Simulation summary

## Rh₇Ba₃P₂ [R3̄m]
DFT-r2SCAN results
ΔH_f: -0.6 eV/atom

## Pt₆NiBa₂Si [R3̄m]
DFT-r2SCAN results
ΔH_f: -0.7 eV/atom

## Ga₃CuSc₄ [R3̄m]
DFT-r2SCAN results
ΔH_f: -0.6 eV/atom

## ScEuAs [I4/mmm]
DFT-r2SCAN results
ΔH_f: -1.2 eV/atom